DFT results

[r2SCAN] low-density a-InGaZnO4 (ρ = 5.53 g/cm³), Zn atom (bonded to 4 O at 1.89 to 2.06 Å), defect-free, melt-quenched sample 3 (remark: such values missed their lab check; a learned potential made the glass): C_Q(⁶⁷Zn) = -26.1 MHz, electric-field-gradient (EFG) asymmetry η = 0.06
[B2GP-PLYP-D3(BJ)//ωB97X-D3(BJ)] gaseous SiClI3, name: chlorotriiodosilane (remark: not checked against measurements): adiabatic IE with rearrangement upon ionization = 9.20 eV, E(neutral) − E(anion) with both at the neutral equilibrium geometry = 0.58 eV, adiabatic electron affinity E_ea = 1.60 eV, vertical detachment energy of the anion = 2.64 eV